Computed values

| Formula | System | Method | Remark | E_seg at the most stable segregation site, relative to an interstitial site in bulk Cu (negative if bound) [eV] |
|---|---|---|---|---|
| O at the Cu Σ11 (332) symmetric tilt GB with [1-10] tilt axis (fcc) | area per solute atom of 1.20 nm² | r2SCAN meta-GGA | this method missed its lab check | -1.00 |